First-principles data

Calculations on Cu2S2Se2SnZn (Pmn21) with r2SCAN yield a mean nearest-neighbour (NN) distance of selenium for a coordination number of 4 of 2.468 Å.
With r2SCAN, we obtain for ordered CsNa0.5Li0.5Te0.25Se0.75 (Fmm2) a mean nearest-neighbour (NN) distance of selenium for a coordination number of 4 of 2.860 Å.